Relaxed structures from a DFT study of interstitial Mg at the threading edge (a-type) dislocation in AlN (P63mc)

They can include metastable forms and reference structures, such as a clean host or a free molecule. Learned potentials proposed many of the starting structures, and made any amorphous part.

The host after the guest has left (340 Al and 340 N atoms), relaxed in r2SCAN:
680
Lattice="26.4386 0 -0.0002 1.6211 26.9622 -0.0001 0 0 9.9566" pbc="T T T"
Al 19.207 10.922 0
Al 20.712 13.572 0.006
Al 17.801 13.788 0.001
Al 14.885 13.998 -0.001
Al 22.197 16.175 0.016
Al 19.337 16.461 0.019
Al 16.411 16.673 0.011
Al 18.028 19.372 0.016
Al 15.073 19.523 0.004
Al 13.702 22.267 0
N 8.99 9.048 1.819
N 25.111 16.342 1.845
N 23.634 18.868 1.8
N 24.461 21.886 1.791
N 27.582 22.104 1.832
N 22.207 0.144 1.899
N 18.918 0.157 1.906
N 25.513 0.266 1.888
N 2.392 0.437 1.887
N 15.578 0.353 1.908
N 5.699 0.6 1.893
N 12.261 0.56 1.905
N 8.979 0.665 1.9
N 20.57 2.8 1.897
N 23.811 2.824 1.893
N 0.649 2.936 1.891
N 17.322 2.879 1.903
N 3.963 3.106 1.893
N 14.015 3.066 1.904
N 7.317 3.306 1.899
N 10.663 3.291 1.904
N 19.009 5.5 1.897
N 22.187 5.464 1.893
N 25.378 5.513 1.891
N 2.168 5.642 1.894
N 15.804 5.62 1.904
N 12.519 5.843 1.911
N 5.464 5.86 1.902
N 8.978 6.242 1.933
N 20.662 8.171 1.889
N 23.725 8.169 1.885
N 17.62 8.268 1.891
N 26.781 8.263 1.881
N 3.343 8.452 1.876
N 14.634 8.45 1.887
N 6.217 8.743 1.852
N 11.761 8.732 1.86
N 19.217 10.94 1.887
N 22.196 10.865 1.882
N 25.183 10.92 1.875
N 1.694 11.101 1.873
N 16.28 11.126 1.888
N 4.595 11.359 1.867
N 13.378 11.359 1.878
N 7.492 11.607 1.855
N 10.486 11.605 1.859
N 20.725 13.595 1.885
N 23.677 13.569 1.87
N 26.605 13.744 1.866
N 17.816 13.805 1.892
N 3.065 14.009 1.869
N 14.903 14.021 1.889
N 5.993 14.22 1.866
N 11.98 14.224 1.876
N 8.987 14.293 1.868
N 22.205 16.209 1.879
N 19.341 16.465 1.907
N 1.54 16.668 1.864
N 16.425 16.69 1.901
N 4.484 16.864 1.866
N 13.484 16.876 1.887
N 7.477 16.966 1.871
N 10.491 16.97 1.878
N 20.92 19.132 1.898
N 18.022 19.349 1.922
N 26.39 19.326 1.855
N 2.909 19.507 1.858
N 15.056 19.528 1.897
N 5.926 19.62 1.87
N 12.032 19.635 1.888
N 8.979 19.666 1.879
N 16.852 22.116 1.904
N 4.251 22.222 1.869
N 7.397 22.309 1.881
N 10.544 22.325 1.89
N 13.688 22.263 1.9
N 22.189 24.369 1.921
N 18.773 24.585 1.91
N 25.583 24.559 1.882
N 2.468 24.749 1.876
N 15.443 24.818 1.91
N 5.733 24.89 1.884
N 12.192 24.949 1.9
N 8.969 24.97 1.892
Al 25.14 18.073 2.447
Al 26.175 21.132 2.415
Al 2.74 21.288 2.45
Al 23.952 23.657 2.436
Al 27.308 23.876 2.442
Al 18.932 1.971 2.477
Al 22.188 1.953 2.474
Al 15.633 2.148 2.482
Al 25.469 2.061 2.47
Al 2.34 2.225 2.471
Al 5.671 2.401 2.473
Al 12.308 2.36 2.481
Al 8.989 2.475 2.477
Al 20.587 4.598 2.479
Al 23.79 4.619 2.477
Al 0.581 4.725 2.475
Al 17.382 4.676 2.482
Al 3.857 4.889 2.478
Al 14.124 4.853 2.486
Al 7.221 5.095 2.497
Al 10.779 5.075 2.506
Al 19.108 7.293 2.486
Al 22.191 7.256 2.482
Al 25.283 7.304 2.48
Al 1.915 7.427 2.481
Al 16.056 7.411 2.489
Al 4.914 7.619 2.482
Al 13.067 7.607 2.49
Al 7.734 7.92 2.487
Al 10.242 7.914 2.492
Al 20.684 9.956 2.487
Al 23.705 9.953 2.482
Al 17.69 10.059 2.489
Al 26.712 10.051 2.478
Al 3.231 10.243 2.475
Al 14.748 10.248 2.485
Al 6.128 10.512 2.471
Al 11.849 10.506 2.478
Al 8.989 10.744 2.472
Al 22.194 12.635 2.485
Al 19.212 12.718 2.491
Al 25.187 12.693 2.475
Al 1.692 12.887 2.471
Al 16.289 12.922 2.488
Al 4.596 13.143 2.47
Al 13.38 13.146 2.483
Al 7.509 13.354 2.475
Al 10.468 13.354 2.48
Al 20.702 15.349 2.501
Al 23.696 15.318 2.476
Al 26.633 15.513 2.465
Al 17.801 15.594 2.493
Al 3.078 15.798 2.466
Al 14.896 15.816 2.491
Al 6.01 15.992 2.472
Al 11.965 15.999 2.484
Al 8.988 16.062 2.477
Al 22.205 17.928 2.47
Al 19.359 18.246 2.481
Al 1.508 18.461 2.456
Al 16.474 18.492 2.501
Al 4.454 18.646 2.464
Al 7.468 18.746 2.472
Al 13.516 18.667 2.487
Al 10.501 18.752 2.479
Al 23.748 20.465 2.541
Al 15.224 21.322 2.479
Al 5.851 21.404 2.463
Al 12.103 21.423 2.48
Al 8.978 21.452 2.472
Al 20.388 23.723 2.545
Al 17.049 23.896 2.475
Al 4.14 24.008 2.456
Al 7.372 24.099 2.467
Al 10.578 24.116 2.475
Al 13.789 24.05 2.481
Al 22.177 26.238 2.466
Al 18.823 26.397 2.466
Al 25.504 26.358 2.463
Al 2.394 26.533 2.462
Al 15.504 26.61 2.481
Al 5.7 26.683 2.466
Al 12.224 26.746 2.478
Al 8.973 26.768 2.472
Al 18.288 21.114 2.553
N 20.05 21.877 2.743
Al 21.225 20.618 2.904
N 22.814 20.636 4.095
N 7.7 7.833 4.34
N 10.273 7.826 4.344
N 8.988 10.715 4.328
N 7.514 13.334 4.35
N 22.138 17.902 4.347
N 25.014 18.15 4.318
N 1.457 18.443 4.343
N 25.883 21.065 4.327
N 18.931 2.013 4.39
N 22.196 1.983 4.385
N 25.471 2.083 4.379
N 2.338 2.249 4.38
N 15.622 2.2 4.392
N 5.671 2.426 4.387
N 12.297 2.394 4.396
N 8.985 2.499 4.392
N 20.592 4.618 4.383
N 23.792 4.638 4.38
N 0.577 4.744 4.379
N 17.385 4.7 4.388
N 3.849 4.911 4.383
N 14.123 4.882 4.393
N 7.23 5.126 4.393
N 10.751 5.115 4.399
N 19.114 7.296 4.378
N 22.193 7.263 4.375
N 25.279 7.309 4.371
N 1.9 7.424 4.367
N 16.07 7.405 4.377
N 4.88 7.596 4.36
N 13.097 7.584 4.369
N 17.686 10.046 4.377
N 20.683 9.953 4.375
N 23.707 9.952 4.369
N 26.716 10.044 4.364
N 3.233 10.229 4.362
N 14.742 10.228 4.374
N 6.13 10.486 4.351
N 11.844 10.478 4.359
N 22.192 12.632 4.37
N 19.198 12.702 4.377
N 25.195 12.688 4.36
N 1.699 12.88 4.359
N 16.273 12.897 4.379
N 4.606 13.123 4.357
N 13.364 13.123 4.371
N 10.458 13.333 4.354
N 20.681 15.333 4.379
N 23.694 15.317 4.352
N 26.617 15.529 4.351
N 17.778 15.564 4.383
N 3.079 15.782 4.354
N 14.878 15.789 4.381
N 6.012 15.978 4.356
N 8.982 16.048 4.36
N 11.951 15.98 4.369
N 19.342 18.224 4.377
N 16.461 18.458 4.392
N 4.433 18.637 4.356
N 13.504 18.649 4.381
N 7.456 18.74 4.364
N 10.491 18.743 4.372
N 2.653 21.279 4.361
N 15.19 21.314 4.39
N 5.822 21.406 4.369
N 12.088 21.423 4.385
N 8.965 21.454 4.376
N 23.915 23.644 4.359
N 17.039 23.926 4.402
N 27.274 23.851 4.359
N 4.124 24.015 4.369
N 7.363 24.111 4.376
N 10.571 24.129 4.384
N 13.78 24.067 4.394
N 22.182 26.296 4.386
N 25.501 26.371 4.379
N 2.387 26.546 4.375
N 18.799 26.497 4.384
N 15.493 26.649 4.396
N 5.697 26.703 4.379
N 8.97 26.788 4.384
N 12.217 26.77 4.391
N 18.204 21.089 4.451
N 20.364 23.906 4.457
Al 12.533 5.85 4.946
Al 5.452 5.866 4.938
Al 8.989 6.291 4.861
Al 8.989 8.988 4.941
Al 26.343 19.285 4.942
Al 19.756 22.143 4.884
Al 27.448 22.077 4.95
Al 25.55 24.575 4.946
Al 2.45 24.758 4.95
Al 18.899 0.202 4.967
Al 22.192 0.178 4.962
Al 25.505 0.291 4.956
Al 15.568 0.406 4.975
Al 2.389 0.461 4.957
Al 5.701 0.622 4.959
Al 12.262 0.584 4.97
Al 8.981 0.682 4.963
Al 20.566 2.821 4.965
Al 23.809 2.846 4.961
Al 17.318 2.904 4.966
Al 0.646 2.959 4.958
Al 3.961 3.13 4.957
Al 14.013 3.094 4.967
Al 7.319 3.33 4.953
Al 10.663 3.314 4.958
Al 19.012 5.506 4.966
Al 22.187 5.473 4.964
Al 25.374 5.524 4.96
Al 15.813 5.627 4.963
Al 2.158 5.652 4.954
Al 20.661 8.165 4.971
Al 23.725 8.165 4.967
Al 17.621 8.256 4.973
Al 26.779 8.257 4.964
Al 3.338 8.437 4.963
Al 14.638 8.431 4.972
Al 6.222 8.706 4.953
Al 11.756 8.696 4.96
Al 19.206 10.92 4.979
Al 22.195 10.852 4.975
Al 25.19 10.908 4.968
Al 1.704 11.086 4.963
Al 16.266 11.101 4.976
Al 4.61 11.334 4.96
Al 13.363 11.334 4.97
Al 7.504 11.576 4.96
Al 10.474 11.574 4.963
Al 20.708 13.566 4.987
Al 23.683 13.552 4.972
Al 26.614 13.737 4.962
Al 17.788 13.771 4.985
Al 3.085 13.985 4.958
Al 14.88 13.998 4.977
Al 6.009 14.199 4.961
Al 11.963 14.203 4.97
Al 8.988 14.276 4.963
Al 22.196 16.159 4.983
Al 19.283 16.401 4.999
Al 25.092 16.366 4.962
Al 1.553 16.642 4.954
Al 16.391 16.674 4.991
Al 4.493 16.846 4.959
Al 13.467 16.861 4.979
Al 7.481 16.955 4.963
Al 10.486 16.96 4.97
Al 23.486 18.948 4.961
Al 17.976 19.341 5.032
Al 2.882 19.488 4.953
Al 15.045 19.524 4.99
Al 5.917 19.615 4.96
Al 12.029 19.631 4.977
Al 8.977 19.663 4.967
Al 24.149 21.89 4.955
Al 16.782 22.138 5.031
Al 4.215 22.227 4.954
Al 7.389 22.317 4.962
Al 10.543 22.333 4.97
Al 13.681 22.27 4.983
Al 22.125 24.486 4.99
Al 18.715 24.736 5.024
Al 15.442 24.847 4.979
Al 5.73 24.907 4.956
Al 8.971 24.985 4.963
Al 12.195 24.965 4.971
Al 20.809 18.742 5.251
N 20.01 21.948 6.699
N 6.216 8.742 6.831
N 11.761 8.733 6.838
N 8.99 9.048 6.797
N 4.595 11.36 6.846
N 7.491 11.607 6.833
N 10.486 11.605 6.837
N 23.677 13.574 6.847
N 26.597 13.761 6.846
N 3.064 14.01 6.847
N 5.992 14.221 6.844
N 8.987 14.294 6.846
N 22.207 16.204 6.841
N 25.086 16.391 6.834
N 1.537 16.668 6.841
N 4.48 16.863 6.845
N 7.475 16.966 6.85
N 23.547 18.988 6.8
N 26.365 19.308 6.815
N 2.887 19.497 6.836
N 5.917 19.618 6.848
N 24.091 21.778 6.843
N 27.428 22.044 6.841
N 22.197 0.143 6.875
N 18.909 0.165 6.887
N 25.501 0.253 6.867
N 2.384 0.427 6.866
N 15.574 0.368 6.887
N 5.696 0.597 6.872
N 12.259 0.563 6.883
N 8.977 0.664 6.879
N 20.569 2.802 6.876
N 23.81 2.822 6.871
N 0.645 2.931 6.869
N 17.32 2.884 6.881
N 3.96 3.103 6.871
N 14.012 3.071 6.883
N 7.316 3.305 6.877
N 10.661 3.292 6.883
N 19.009 5.502 6.876
N 22.188 5.465 6.871
N 25.378 5.513 6.869
N 2.167 5.641 6.872
N 15.804 5.622 6.882
N 12.518 5.845 6.889
N 5.463 5.859 6.88
N 8.977 6.242 6.911
N 20.662 8.173 6.867
N 23.725 8.17 6.863
N 17.621 8.269 6.869
N 26.78 8.265 6.86
N 3.342 8.454 6.854
N 14.634 8.452 6.866
N 19.217 10.943 6.866
N 22.196 10.868 6.86
N 25.182 10.923 6.853
N 1.691 11.107 6.851
N 16.282 11.13 6.868
N 13.378 11.36 6.856
N 20.724 13.599 6.863
N 17.819 13.815 6.874
N 14.904 14.023 6.866
N 11.979 14.225 6.854
N 19.349 16.496 6.884
N 16.426 16.695 6.877
N 13.484 16.877 6.866
N 10.49 16.97 6.857
N 18.046 19.331 6.885
N 15.065 19.528 6.879
N 12.034 19.634 6.867
N 8.977 19.665 6.858
N 16.842 22.121 6.905
N 4.209 22.21 6.85
N 7.385 22.305 6.86
N 10.542 22.323 6.869
N 13.692 22.257 6.881
N 22.204 24.404 6.878
N 25.546 24.518 6.858
N 18.709 24.639 6.905
N 2.442 24.721 6.856
N 15.432 24.824 6.885
N 5.724 24.882 6.862
N 12.189 24.947 6.878
N 8.965 24.967 6.87
N 20.96 19.125 6.988
Al 25.465 2.052 7.448
Al 2.336 2.218 7.449
Al 6.128 10.512 7.45
Al 1.686 12.896 7.449
Al 4.594 13.143 7.449
Al 26.613 15.541 7.442
Al 3.072 15.799 7.445
Al 25.055 18.164 7.42
Al 1.474 18.461 7.433
Al 4.44 18.647 7.441
Al 7.463 18.747 7.45
Al 25.902 21.056 7.406
Al 2.666 21.275 7.42
Al 5.83 21.402 7.439
Al 23.879 23.626 7.434
Al 27.267 23.839 7.425
Al 4.125 23.998 7.436
Al 7.366 24.096 7.446
Al 25.485 26.335 7.439
Al 2.382 26.515 7.439
Al 5.695 26.677 7.444
Al 22.188 1.95 7.454
Al 18.93 1.974 7.46
Al 15.631 2.154 7.466
Al 5.669 2.398 7.451
Al 12.307 2.362 7.461
Al 8.988 2.474 7.456
Al 20.588 4.598 7.459
Al 23.79 4.618 7.455
Al 0.579 4.722 7.454
Al 17.382 4.679 7.462
Al 3.855 4.887 7.456
Al 14.123 4.856 7.466
Al 7.22 5.094 7.475
Al 10.778 5.076 7.485
Al 19.108 7.294 7.465
Al 22.191 7.257 7.461
Al 25.283 7.304 7.458
Al 1.915 7.427 7.459
Al 16.056 7.412 7.468
Al 4.913 7.619 7.46
Al 13.067 7.608 7.468
Al 7.734 7.92 7.466
Al 10.242 7.915 7.47
Al 20.685 9.958 7.465
Al 23.705 9.955 7.46
Al 17.691 10.061 7.468
Al 26.712 10.053 7.456
Al 3.229 10.245 7.453
Al 14.748 10.251 7.464
Al 11.849 10.507 7.456
Al 8.989 10.744 7.45
Al 22.194 12.639 7.464
Al 19.213 12.722 7.472
Al 25.186 12.697 7.454
Al 16.292 12.928 7.468
Al 13.381 13.148 7.462
Al 7.508 13.354 7.454
Al 10.469 13.355 7.458
Al 23.694 15.324 7.458
Al 20.702 15.357 7.481
Al 17.811 15.613 7.481
Al 14.901 15.819 7.471
Al 6.007 15.992 7.45
Al 11.966 16 7.463
Al 8.987 16.062 7.456
Al 22.222 17.902 7.513
Al 16.498 18.502 7.49
Al 13.523 18.667 7.469
Al 10.501 18.753 7.458
Al 22.687 20.544 7.474
Al 18.445 21.147 7.491
Al 15.242 21.318 7.49
Al 12.105 21.422 7.462
Al 8.973 21.451 7.451
Al 20.372 23.615 7.492
Al 17.037 23.898 7.483
Al 13.788 24.048 7.463
Al 10.576 24.114 7.454
Al 22.162 26.228 7.472
Al 18.819 26.404 7.495
Al 15.504 26.612 7.464
Al 12.224 26.745 7.457
Al 8.972 26.766 7.45
Al 19.389 18.299 7.565
N 25.28 7.308 9.349
N 1.9 7.423 9.345
N 4.88 7.596 9.338
N 13.098 7.583 9.347
N 7.701 7.833 9.318
N 10.273 7.825 9.322
N 23.707 9.95 9.347
N 26.717 10.043 9.342
N 3.234 10.228 9.339
N 6.131 10.486 9.329
N 11.846 10.478 9.337
N 8.989 10.715 9.307
N 22.194 12.63 9.348
N 25.196 12.686 9.338
N 1.702 12.876 9.336
N 4.608 13.123 9.336
N 13.367 13.123 9.349
N 7.516 13.334 9.328
N 10.46 13.333 9.333
N 23.694 15.313 9.334
N 26.629 15.518 9.325
N 3.083 15.78 9.334
N 6.015 15.977 9.335
N 8.986 16.049 9.339
N 11.957 15.981 9.348
N 25.07 18.127 9.293
N 1.477 18.443 9.326
N 4.442 18.637 9.334
N 7.462 18.74 9.342
N 18.282 21.038 9.337
N 25.923 21.059 9.314
N 2.67 21.278 9.327
N 5.828 21.406 9.343
N 20.445 23.907 9.318
N 27.279 23.858 9.338
N 4.126 24.016 9.347
N 2.389 26.547 9.35
N 18.931 2 9.372
N 22.201 1.984 9.364
N 25.472 2.082 9.357
N 2.339 2.249 9.357
N 15.625 2.186 9.376
N 5.672 2.426 9.365
N 12.299 2.391 9.376
N 8.986 2.499 9.371
N 20.591 4.614 9.363
N 23.793 4.638 9.358
N 0.577 4.743 9.356
N 17.385 4.695 9.367
N 3.85 4.911 9.361
N 14.124 4.878 9.372
N 7.23 5.126 9.37
N 10.752 5.113 9.378
N 19.114 7.294 9.357
N 22.193 7.261 9.354
N 16.071 7.404 9.356
N 17.687 10.047 9.355
N 20.684 9.952 9.353
N 14.745 10.23 9.353
N 19.203 12.704 9.356
N 16.282 12.905 9.358
N 20.695 15.334 9.357
N 17.816 15.588 9.368
N 14.89 15.788 9.361
N 22.185 17.885 9.36
N 19.435 18.266 9.427
N 16.489 18.446 9.38
N 13.517 18.649 9.361
N 10.498 18.744 9.351
N 22.77 20.559 9.366
N 15.215 21.314 9.388
N 12.097 21.423 9.364
N 8.969 21.454 9.353
N 23.924 23.621 9.354
N 17.046 23.917 9.392
N 7.365 24.111 9.354
N 10.573 24.128 9.363
N 13.785 24.066 9.374
N 22.21 26.298 9.386
N 25.505 26.364 9.353
N 18.805 26.456 9.398
N 15.494 26.638 9.377
N 5.698 26.703 9.356
N 8.971 26.788 9.362
N 12.218 26.768 9.369
Al 8.989 6.291 9.839
Al 18.905 0.17 9.937
Al 22.202 0.176 9.937
Al 25.506 0.288 9.93
Al 2.39 0.462 9.933
Al 5.702 0.622 9.936
Al 12.267 0.577 9.946
Al 8.983 0.681 9.941
Al 20.566 2.813 9.941
Al 23.811 2.846 9.938
Al 17.32 2.894 9.944
Al 0.646 2.959 9.935
Al 3.962 3.13 9.934
Al 14.017 3.087 9.945
Al 7.32 3.33 9.931
Al 10.665 3.312 9.936
Al 19.012 5.504 9.944
Al 22.186 5.471 9.942
Al 25.374 5.524 9.938
Al 15.815 5.624 9.941
Al 2.158 5.652 9.932
Al 12.535 5.847 9.924
Al 5.453 5.866 9.915
Al 20.661 8.164 9.949
Al 23.724 8.164 9.945
Al 26.779 8.256 9.942
Al 3.338 8.436 9.94
Al 14.64 8.432 9.95
Al 6.222 8.706 9.931
Al 11.757 8.695 9.938
Al 8.99 8.988 9.919
Al 25.19 10.906 9.945
Al 1.705 11.084 9.94
Al 4.61 11.334 9.938
Al 13.365 11.334 9.949
Al 7.505 11.576 9.938
Al 10.475 11.574 9.941
Al 23.684 13.551 9.95
Al 26.618 13.732 9.937
Al 3.086 13.984 9.936
Al 6.011 14.199 9.939
Al 11.966 14.203 9.948
Al 8.989 14.277 9.941
Al 25.104 16.356 9.922
Al 1.555 16.643 9.927
Al 4.496 16.847 9.935
Al 7.484 16.955 9.941
Al 10.491 16.96 9.947
Al 23.553 18.941 9.893
Al 20.979 19.182 9.937
Al 26.364 19.295 9.904
Al 2.895 19.493 9.924
Al 5.924 19.616 9.936
Al 8.982 19.664 9.944
Al 24.166 21.816 9.851
Al 16.919 22.096 9.936
Al 27.466 22.075 9.881
Al 4.222 22.227 9.924
Al 7.393 22.317 9.937
Al 10.549 22.332 9.947
Al 22.101 24.43 9.919
Al 18.824 24.582 9.926
Al 25.548 24.563 9.919
Al 2.453 24.762 9.925
Al 5.732 24.909 9.934
Al 8.973 24.985 9.941
Al 12.2 24.962 9.948
Al 15.581 0.376 9.951
Al 17.622 8.256 9.951
Al 22.195 10.851 9.952
Al 16.269 11.106 9.953
Al 13.477 16.862 9.955
Al 12.04 19.632 9.953
Al 15.462 24.827 9.954
